According to MS-B86bl, tetragonal SrMg2Ag4 (space group I4/mmm, #139) has a volume of 22 Å³/atom. At the r2SCAN level, the tetragonal CoPd3Ni4 (1 0 0) surface (space group I4/mmm, #139) (d_slab = 5.5 Å) shows a mean distance to the nearest neighbour of 2.490 Å, a distance between the film's outermost nuclei of 3.904 Å and a shortest distance between two atoms of 2.394 Å. According to r2SCAN, the tetragonal LaYAl2 (1 1 0) surface (space group P4/mmm, #123) (d_slab = 10.3 Å) has a density of states within about 0.2 eV of the Fermi level of 0.558 states/eV per atom. According to HSE06, monoclinic Zn2ZrSn3O10 (space group Cm, #8) has a mean distance from Sn to its 6 nearest neighbours of 2.068 Å. According to HSE06, the monoclinic Sc2NiCu6 (0 0 1) surface (space group C2/m, #12) (d_slab = 11.2 Å) (remark: doubtful: it includes the strain energy of another functional's geometry) has a surface energy of 1.4 J/m2. At the r2SCAN level, Mn at the Mo position (site 2 of 4) in trigonal MoRu2 (space group P3m1, #156) (doped with 25% manganese) shows a density of states within about 0.4 eV of the Fermi level of 0.881 states/eV per atom. At the HSE06 level, a neutral O-site vacancy (site 1 of 4) in JBW-type silica (36-atom cell, Si-rich growth conditions) shows a formation energy of 1.7 eV. According to r2SCAN, orthorhombic La4AgAu3Si4 (space group Imm2, #44) has a formation energy of -0.9 eV/atom.